Simulation summary

GAM predicts that SrMg2Zn2In2(11-20) (R-3m) (4.6 Å thick layer) has an E_vac − EF of 3.6 eV.

PBEsol gives SnSTe (C2) a density of states within about 0.4 eV of the Fermi energy of 0.334 states/eV per atom.

HSE06+D3(BJ) predicts that a neutral vacant Pt site (Vac_{Pt}) (next to 4 Se and 2 Te) in Pt5S2Se6Te2 (Cm) (30-atom simulation cell, with respect to the elemental phases) (remark: doubtful: it includes the strain energy of another functional's geometry) has a defect formation enthalpy ΔHf of 3.8 eV.

rVV10 predicts that CdI2-type vanadium dibromide (P-3m1) (remark: not the ground state) has a net magnetization of 1.0 μ_B/atom.

HSE06 predicts that LaPt2Ga (Pnma) has a density of states within about 0.4 eV of the Fermi energy of 0.415 states/eV per atom.

PBEsol predicts that substitutional Sb on the Sn site (Sb_{Sn}) in PdAu6Sn (P-6m2) (1 of 6 replaced) has a density of states within about 0.4 eV of the Fermi energy of 0.329 states/eV per atom.

r2SCAN gives Ni2Cu2Al3 (R3m) a heat of formation of -0.1 eV per atom.

TM gives Ga2PbBr6 (R3) a computed widest gap in the density of states around EF of 2.671 eV and a computed highest occupied to lowest unoccupied eigenvalue gap of 2.671 eV.

PBEsol predicts that a neutral Zn-on-Nb antisite in Nb2Pd9Zn (P4/mmm) (24-atom cell) (remark: doubtful: the average over energy may be far from the value at the Fermi level itself, and can even change the other way) has a density of states within about 0.4 eV of the Fermi energy of 0.549 states/eV per atom.

HSE06 gives a neutral Ti-on-Ni antisite in TiNiAl2 (P4/mmm) (32-atom cell) a density of states within about 0.4 eV of the Fermi energy of 0.400 states/eV per atom.

r2SCAN+SOC gives the (100) surface of HfTi2Si2 (P4/mbm) (6.9 Å film) an E_vac − EF of 4.0 eV.

PBEsol+D3(BJ) gives substitutional Hg on the Cu site (Hg_{Cu}) in CuIn3As2Te2 (P-4m2) (1 of 4 replaced) (remark: doubtful: it includes the strain energy of another functional's geometry) a substitution energy E_sub of 0.2 eV.

TPSS gives HfVO4 (I41md) (remark: doubtful: it includes the strain energy of another functional's geometry) a heat of formation of -2.9 eV per atom.

optB86b-vdW predicts that Mn2TiS4(110) (C2/m) (9.4 Å thick layer) has an E_vac − EF of 5.2 eV.

r2SCAN gives the (110) surface of HfPdAgIn (F-43m) (11.6 Å film) an E_vac − EF of 4.3 eV.

PET-MAD-S 1.6 (machine-learned potential) gives Nb6Cu7 (R-3m) a compression modulus of 162 GPa.